Formula	Symmetry	Case	measured	Method	WF [eV]
tetragonal Ru-Co-Ga-Al compound RuCoGaAl(110) surface	P4mm, tetragonal	thickness t = 8.4 Å	-	DFT (PBE)	4.77
Ti-Cu compound TiCu	-	(001) film, t ≈ 12 Å, outermost Ti atoms replaced with W	-	DFT (PBE)	4.96
rhombohedral Li-Al compound Li<sub>3</sub>Al<sub>2</sub>(0001) surface	R-3m, rhombohedral	thickness t = 14.1 Å	-	PBE+D3(BJ)	4.18
B35 FeGe(10-10) surface	-	thickness t = 5.7 Å	-	DFT (PBE)	4.44
monoclinic zirconium niobium molybdenum carbide Zr<sub>2</sub>NbMoC<sub>4</sub>(010) surface	C2/m, monoclinic	thickness t = 8.0 Å	-	DFT (PBE)	3.45
monoclinic GeMn<sub>2</sub>Si(100) surface	P2<sub>1</sub>, monoclinic	thickness t = 4.6 Å	-	DFT (PBE)	4.36
cubic nickel silicide NiSi<sub>2</sub>(111) surface	Fm-3m, cubic	thickness t = 15.6 Å	NiSi2 (Fm-3m): work function = 5.03 eV	DFT (PBEsol)	4.62
orthorhombic vanadium silicide VSi(010) surface	Amm2, orthorhombic	thickness t = 7.5 Å	-	DFT (PBE)	4.09
RhGe	Pnma	(001) surface, 9.7 Å film	-	DFT (PBEsol)	4.63
body-centered tetragonal In(100) surface	-	thickness t = 11.5 Å	In (tetragonal, I4/mmm): work function = 4.12 eV	DFT-LDA	4.18
cubic CZr(001) surface	-	thickness t = 4.7 Å	CZr (Fm-3m): work function = 3.8 eV	DFT-LDA	3.46
AuAg3	Pmmn	(001) surface, 14.9 Å film	-	DFT (PBEsol)	4.80
orthorhombic iron antimonide FeSb<sub>2</sub>(001) surface	Pnnm, orthorhombic	thickness t = 5.0 Å	-	DFT (PBE)	4.14
tetragonal LaOSbSe<sub>2</sub>(100) surface	P4/nmm, tetragonal	thickness t = 6.1 Å	-	HSEsol	4.19
C14 Be2V	P63/mmc	(10-10) surface, 11.3 Å film	-	DFT (PBE)	3.79
rhombohedral CSiV<sub>2</sub>(11-20) surface	R-3m, rhombohedral	thickness t = 7.2 Å	-	DFT (PBEsol)	3.96
Al	Fm-3m	(111) surface, 16.3 Å film	work function = 4.25 eV (single crystal, (111) face, clean surface)	DFT (PBEsol)	4.11
tetragonal CHfNZr(110) surface	P4/mmm, tetragonal	thickness t = 6.9 Å	-	DFT (PBE)	2.89
LaBi	-	(001) film, about 10 Å thick, with Lu for the outermost La	-	hybrid DFT (HSE06)	4.32
Au2Cu	P-3m1	(0001) surface, 13.4 Å film	-	DFT-LDA	5.19
tetragonal Ni-Mn-Ga compound Ni<sub>2</sub>MnGa(100) surface	I4/mmm, tetragonal	thickness t = 3.7 Å	-	vdW-DF-C09	4.19
orthorhombic CoIP	Pca2<sub>1</sub>, orthorhombic	sheet, 1-layer	-	DFT-LDA	5.09
Pt-Rh compound Pt<sub>2</sub>Rh	-	(0001) film, film thickness ~14 Å, {111}-oriented with respect to the parent cubic axes	-	DFT (PBE)	5.58
Li2ZnGe	F-43m	(110) surface, 8.6 Å film	-	DFT (PBEsol)	3.37
orthorhombic Zr-Ti-Sn compound ZrTiSn<sub>2</sub>(100) surface	Pmn2<sub>1</sub>, orthorhombic	thickness t = 8.5 Å	-	DFT (PBE)	3.85
monoclinic W-Mo compound W<sub>5</sub>Mo<sub>2</sub>(110) surface	C2/m, monoclinic	thickness t = 4.3 Å	-	DFT (PBEsol)	4.60
trigonal Au-Ag compound AuAg<sub>2</sub>(0001) surface	P-3m1, trigonal	thickness t = 21.7 Å	-	revPBE	4.30
2H-NbS<sub>2</sub>	-	sheet, 1-layer	-	PBE+SOC	6.06
ZrCuInBi	P4/nmm	(100) surface, 8.4 Å film	-	optB88-vdW	3.94
hexagonal zirconium tungsten nitride ZrWN<sub>2</sub>(11-20) surface	P-6m2, hexagonal	thickness t = 3.6 Å	-	DFT (PBEsol)	3.11
orthorhombic Mn-Zn-Pd compound MnZnPd<sub>2</sub>(110) surface	Pmmm, orthorhombic	thickness t = 6.7 Å	-	RPBE	4.30
TaN	P-62m	(10-10) surface, 15.0 Å film	TaN (phase not stated): work function = 4.3 eV (film, approximate, gate metal)	DFT (PBE)	3.38